* ordered Mg0.25Zn0.75Se0.5Te0.5 (Cm): MS0 calculated smallest direct gap 1.335 eV
* HfTaNi4Si4 (Cmmm): PBEsol volume 12.9 Å³ per atom
* V4CrMo5 (Amm2): PBEsol volume 13.9 Å³ per atom
* ordered Na0.5Li0.5InTe2 (I-4), +4.5% shear strain between [001] and [100]: r²SCAN (remark: without LO-TO splitting) highest zone-center phonon frequency 267 cm⁻¹
* Ba5Sb2OSe (P4/mmm): WC calculated smallest direct gap 0.511 eV
* CdPtAgAu5 (Immm): HSE06 calculated band gap 0.00 eV
* In2SnS (I-42d), -1.5% biaxial strain in the (001) plane: LDA calculated band gap 0.00 eV
* SrCdOSe (P6_3mc): MACE-MPA-0 (machine-learned potential) bulk modulus 47 GPa
* Y2ScAg (P4mm), on the lattice of Y2ScZn: r2SCAN+SOC density of states within about 0.2 eV of the Fermi level 1.468 states/eV per atom, mean Fermi velocity 2.295 10⁵ m/s
* Cs2NaInBr3Cl3 (Fmm2): HSE06 calculated band gap 3.56 eV
* SrCaMgP2 (Cmc2_1): HSE06 mean electron effective mass 0.35 electron masses
* RhAuAg4 (Pmmm): SevenNet-0 (machine-learned potential) shear modulus (Hill average) 15.00 GPa, Young's modulus (Hill average) 42.87 GPa, Poisson's ratio (Hill average) 0.429, longitudinal speed of sound in a polycrystal 3.235 km/s, transverse speed of sound in a polycrystal 1.139 km/s, elastic Debye temperature 148.4 K
* ordered Ge0.5Si2Sn0.5C2 (I-4), -0.75% uniaxial strain along [001]: HSE06 calculated band gap 1.70 eV
* Hf2WSn3 (R-3m): PET-OMAD-S (machine-learned potential) volume 20.7 Å³ per atom
* V2WGe2Si4 (C222): BEEF-vdW formation energy -0.24 eV per atom
* Pt4Pd3In (I4/mmm): PBEsol density of states within about 0.2 eV of the Fermi level 1.262 states/eV per atom, shear modulus (Hill average) 60.42 GPa, Young's modulus (Hill average) 166.5 GPa, elastic constant C11 277.0 GPa, elastic constant C12 216.9 GPa, elastic constant C13 195.1 GPa